Calculated properties

| Formula | Symmetry | Case | Theory | Remark | Result |
|---|---|---|---|---|---|
| amorphous SiO2 with 1.4 free OH per nm² | - | ligand transfer O* + BBr3 → O-BBr2* + Br*, which hands Br to a top Si atom (originally bonded to 4 O), 1.45 nm² cell | r2SCAN+rVV10 | not checked against measurements; one patch of a glass that a learned potential made; the site is in a strained three-membered ring; the surface is metastable, as it has a lower form | adsorption energy before reaction (negative if bound) -0.59 eV; reaction energy (from the separated reactants to the product) -1.98 eV |
| InAl₃As₄ | No. 215 | Bi-on-As substitution, ordered structure, atoms exchanged with the bulk elements | r2SCAN with HSE06 band edges | not checked against measurements | formation energy with Fermi level in mid gap 1.50 eV; most stable charge with Fermi level in mid gap 0.00 e |
| gas-phase dissociative electron attachment e⁻ + MoCl3(OEt) → MoCl3⁻ + OEt | - | - | CCSD(T)//ωB97X-D3(BJ) | not checked against measurements; a large triples correction; a structure keeps a stray imaginary mode | thermochemical threshold energy at 0 K 0.90 eV |
| the aqueous reaction B(NH2)2(NHB(NH2)2) + H3PO4 → B(NH2)3 + P(O)(OH)2(OB(NH2)2) | - | undissociated molecules at 1 mol/L in pure water, no explicit solvent | ωB97M-V/SMD//B3LYP-D4 | checked against only a few measurements | Gibbs energy of reaction at 25 °C -47.7 kJ/mol; electronic energy of reaction -48.8 kJ/mol |